{"formula": "NbRh", "sg": "P21/m", "case": "(110) surface plane, 9.5 Å slab", "xc": "DFT (r2SCAN)", "work function [eV]": 4.27}
{"formula": "Cr5Al", "sg": "Cmmm", "case": "(010) surface, 12.1 Å film", "xc": "optB86b-vdW", "remark": "doubtful", "work function [eV]": 4.97}
{"formula": "Mo3IrPt2", "sg": "P2/m", "case": "(100) surface, 14.6 Å film", "xc": "hybrid DFT (HSE06)", "work function [eV]": 5.10}
{"formula": "Ti2Pd2GaSb", "sg": "I-42d", "case": "(110) surface plane, 4.3 Å slab", "xc": "DFT (LDA)", "work function [eV]": 4.18}
{"formula": "Sc4Ir2Pt", "sg": "R-3m", "case": "(10-11) surface plane, 7.7 Å slab", "xc": "DFT (PBEsol)", "work function [eV]": 2.96}
{"formula": "W2Co", "sg": "I4/mcm", "case": "(100) surface plane, 11.8 Å slab", "xc": "DFT (PBEsol)", "work function [eV]": 4.49}
{"formula": "TaAl6", "sg": "I4/mmm", "case": "(001) surface plane, 14.3 Å slab", "xc": "hybrid DFT (HSE06)", "work function [eV]": 4.50}
{"formula": "Ru6Pt", "sg": "R-3m", "case": "(11-20) surface plane, 5.4 Å slab", "xc": "optB88-vdW", "work function [eV]": 5.09}
{"formula": "Mg3Ir2PdIn3", "case": "(10-10) film, about 13 Å thick (on the ordered crystal's own axes)", "xc": "SOGGA", "work function [eV]": 4.13}
{"formula": "Pt2AgTe3", "sg": "P-3m1", "case": "(0001) surface plane, 10.3 Å slab", "xc": "DFT (r2SCAN)", "work function [eV]": 4.73}
{"formula": "Ti5CN4", "sg": "I4/mmm", "case": "(110) surface plane, 6.3 Å slab", "xc": "DFT (PBEsol)", "work function [eV]": 3.12}
{"formula": "face-centered cubic Pt", "case": "(311) surface plane, 5.9 Å slab", "lab value": "Pt (Fm-3m): work function = 5.3 eV (in vacuum)", "xc": "DFT (LDA)", "work function [eV]": 6.28}
{"formula": "C40 NbSi2", "case": "(0001) surface plane, 11.0 Å slab", "lab value": "NbSi2 (P6222): work function = 4.18 eV (298 K)", "xc": "r2SCAN+rVV10", "work function [eV]": 4.13}
{"formula": "Pt2Cu", "sg": "P63/mmc", "case": "(0001) surface plane, 13.2 Å slab", "xc": "DFT (PBEsol)", "work function [eV]": 5.78}
{"formula": "MgNiIn", "sg": "Pnma", "case": "(100) surface plane, 12.8 Å slab", "xc": "HSE12s+SOC", "work function [eV]": 3.98}
{"formula": "TiCu3", "sg": "P63/mmc", "case": "(10-10) surface plane, 9.2 Å slab", "xc": "HISS", "work function [eV]": 4.03}
{"formula": "TiRu3Al2", "sg": "P4/mmm", "case": "(110) surface, 8.5 Å film", "xc": "r2SCAN+D3(BJ)", "work function [eV]": 4.61}
{"formula": "Sc3Ag2Ga4", "sg": "C2/m", "case": "(001) surface plane, 14.5 Å slab", "xc": "HISS", "work function [eV]": 4.18}
{"formula": "Si2Te3", "sg": "P-31m", "case": "atomically thin sheet, 3-layer", "xc": "hybrid DFT (HSE06)", "work function [eV]": 4.81}
{"formula": "LuFe2Si2", "sg": "I4/mmm", "case": "(100) surface, 7.7 Å film", "xc": "DFT (PBEsol)", "work function [eV]": 4.45}
{"formula": "ScIBr", "sg": "P21/m", "case": "sheet, 3 layers", "xc": "DFT (r2SCAN)", "work function [eV]": 3.26}
{"formula": "YSc4AlN6", "sg": "C2/m", "case": "(100) surface plane, 4.7 Å slab", "xc": "hybrid DFT (HSE06)", "work function [eV]": 3.04}
{"formula": "ReFeP", "case": "(010)-cut slab, about 8 Å thick, with cobalt in place of the outermost iron", "xc": "hybrid DFT (HSE06)", "work function [eV]": 4.97}
{"formula": "MgHfAs2", "sg": "R-3m", "case": "(11-20) surface plane, 11.4 Å slab", "xc": "DFT (PBEsol)", "work function [eV]": 4.48}